Computed values

* 4H-CSi, gold on the silicon site (AuSi), 4H polytype, hexagonal (h) Si site, neutral, 3 unpaired electrons, averaged over directions: PBEsol (partly with r²SCAN force constants) + T-matrix and Boltzmann transport (remark: the same calculation in r2SCAN missed its lab check; leaves out scattering by the defect's spin or reorientation; from a small supercell, whose images affect the defect strongly) threshold defect concentration (lowering the lattice thermal conductivity at 300 K by 10%) 1.8e+18 cm⁻³, threshold defect concentration (lowering the lattice thermal conductivity at 300 K by 50%) 3.3e+19 cm⁻³